Simulation summary

Compound  Symmetry  Case  Theory  Remark  Result
ordered Ba0.25Sr0.75O2  No. 69  ε = -3% along [001], all other strain components zero  evGW0@PBEsol  -  theoretical band gap 5.23 eV
SrPd4O8  R-3m  +3% biaxial strain in the (0001) plane, other dimensions held  PBEsol  doubtful: the average over energy may be far from the value at the Fermi level itself, and can even change the other way  electronic density of states near the Fermi level (within about 0.4 eV) 0.735 states/eV per atom